Compound & Symmetry & lab value & Method & E_f [eV per atom] \\
\hline
InIr4Te8 & F-43m & - & r2SCAN+rVV10 & -0.27 \\
Cs2Tl3NpO6 & C2/m & - & DFT (r2SCAN) & -1.81 \\
FePd3Cu & Cmcm & - & DFT (r2SCAN) & -0.16 \\
CrAl3 & I4/mmm & CrAl3 (phase not stated): formation enthalpy = -12 kcal/mol (298 K) & DFT (r2SCAN) & -0.18 \\
Rb3Y2SbTe6 & C2/m & - & r2SCAN+rVV10 & -1.31 \\
Cs2Po & Fm-3m & - & r2SCAN+rVV10 & -1.11 \\
Sr2AgAuO4 & C2/m & - & DFT (r2SCAN) & -1.70 \\
C9H6N2S & P-1 & - & r2SCAN+rVV10 & 0.14 \\
Ca2NpO4 & Pbam & - & DFT (r2SCAN) & -3.39 \\
RaMnS3 & P63/mmc & - & DFT (r2SCAN) & -1.46 \\
TaMnB & P-62m & - & DFT (r2SCAN) & -0.57 \\
HfMn2Pt8 & C2/m & - & DFT (r2SCAN) & -0.68 \\
Ba2SrGa2O6 & I4/mmm & - & DFT (r2SCAN) & -2.59 \\
MgAu6Bi & P4/mmm & - & DFT (r2SCAN) & -0.13 \\
LaPd2Pt & P4/mmm & - & DFT (r2SCAN) & -0.86 \\
CoNiZnAl & F-43m & - & DFT (r2SCAN) & -0.37 \\